Calculated properties

Formula	Symmetry	System	Method	Remark	Result
MgNiAu6	P4/mmm	neutral Mg-on-Au antisite (site 1 of 2), 32-atom cell, from the pure elements	r2SCAN	-	defect formation energy -1.05 eV
Al1 Ga2 Ru3	Cmmm	-	PBEsol+DMFT	-	largest lasting moment of a d shell in the paramagnet 0.149 μB; largest instantaneous moment of a d shell 1.454 μB; mass enhancement of the quasiparticles 1.221
Au2 In1 Y2	P4/mbm	-	r²SCAN+SOC	-	density of states within about 0.4 eV of the Fermi level 0.548 states/eV per atom
2H-tantalum(IV) selenide	P6₃/mmc	N substitutional on Se (N_Se), site fraction 1/16	MACE-MPA-0 (machine-learned potential)	doubtful: it includes the strain energy of another functional's geometry	substitution energy 0.62 eV